DFT results

| Compound | Symmetry | Functional | Remark | Enthalpy of mixing ΔH_mix from the I4/m end members LuPd4 and LuAu4 [meV per atom] |
|---|---|---|---|---|
| monoclinic LuPd3Au | #8 | HISS | doubtful: it includes the strain energy of another functional's geometry | -18.39 |